Computed values

According to r²SCAN+rVV10, a-Si3N4 with mixed NH2/NH termination (restructured, HF uptake of 3.4 molecules nm⁻²) (lateral cell area of 1.16 nm²) (remark: a rebuilt layer, which a real surface needn't reach; one patch of a glass that a learned potential made; the starting surface has a lower form) has a back-bond scission count per cell of 8.